Simulation summary

ZrFe₆Ga₆ intermetallic [Immm, No. 71]; r2SCAN; strain at the best simple match to Si(111) 21.3 %